DFT results

Within PET-OMat-S (machine-learned potential), KNi2In9 in P6/mmm (-2% biaxial strain in the (11-20) plane) is found to have an energy relative to the unstrained cell of 4.103 meV/atom and a mean in-plane stress, positive in tension of -1.359 GPa.
Within rev-vdW-DF2, Sn8C7Ge in P3m1 (+1.6% biaxial strain in the (0001) plane, other dimensions held) (remark: doubtful) is found to have an energy relative to the unstrained cell of 6.877 meV/atom.
Within DFT (PBE), CoRh2O4 (cobalt rhodite) in Fd-3m, no. 227 ((001) biaxial strain, ε = -2.25%) (remark: doubtful) is found to have an energy relative to the unstrained cell of 9.242 meV/atom.
Al3GaP4 in P-43m (-1.6% biaxial strain in the (111) plane) was studied in GFN1-xTB (tight binding), where its energy relative to the unstrained cell equals 5.360 meV/atom and its mean in-plane stress, positive in tension equals -2.599 GPa.
CoPd2Au2Cu in Pm, no. 6 ((001) biaxial strain, ε = -1%) was studied in EAM (force field), where its energy relative to the unstrained cell equals 2.466 meV/atom and its mean in-plane stress, positive in tension equals -2.779 GPa.
Within DFT (PBE), Sn7Ge3Si2 in P3m1, no. 156 (-2.4% strain applied along the [1-100] axis) is found to have an energy relative to the unstrained cell of 2.481 meV/atom and a uniaxial stress, positive in tension of -1.333 GPa.
ordered Mg0.25Cd0.25Zn0.5O in Cm, no. 8 (+1.5% strain applied along the [010] axis) was studied in PET-OMat-S (machine-learned potential), where its energy relative to the unstrained cell equals 0.904 meV/atom and its uniaxial stress, positive in tension equals 1.421 GPa.
Within PBE+D3(BJ), ordered MoSe1.5Te0.5 in P3m1, no. 156 ((0001) biaxial strain, ε = +0.8%) is found to have an energy relative to the unstrained cell of 1.540 meV/atom and a mean in-plane stress, positive in tension of 1.583 GPa.
SnSi2 in I-4m2 (-1.5% biaxial strain in the (001) plane) was studied in GFN1-xTB (tight binding), where its energy relative to the unstrained cell equals 3.354 meV/atom and its mean in-plane stress, positive in tension equals -1.445 GPa.
Within MACE-MPA-0 (machine-learned potential), TiMoCo4 in F-43m, no. 216 (+1% strain applied along the [111] axis) is found to have an energy relative to the unstrained cell of 0.654 meV/atom and a uniaxial stress, positive in tension of 1.671 GPa.
Within PET-OMat-S (machine-learned potential), RbBi2 in Fd-3m, no. 227 ((001) biaxial strain, ε = -1%) is found to have an energy relative to the unstrained cell of 1.176 meV/atom and a mean in-plane stress, positive in tension of -0.495 GPa.
WC-type chromium monocarbide (-3% (0001) biaxial strain, out-of-plane dimension fixed) was studied in MACE-MPA-0 (machine-learned potential), where its energy relative to the unstrained cell equals 40.56 meV/atom and its mean in-plane stress, positive in tension equals -30.42 GPa.